First-principles data

DFT (r2SCAN) predicts that Sr2Pd4Ga3Sn [P-4m2] has a compression modulus of 85 GPa.
DFT (r2SCAN) predicts that cubic CrAl10 [No. 227] has an average volume of chromium atoms by Bader partitioning of 20.0 Å^3 and an average volume of aluminum atoms by Bader partitioning of 16.1 Å^3.